Simulation summary

When the (110) surface of tetragonal LaVO4 [I41/amd] (5.3 Å film) is calculated with r2SCAN meta-GGA, the valence band maximum below the vacuum level is 7.41 eV.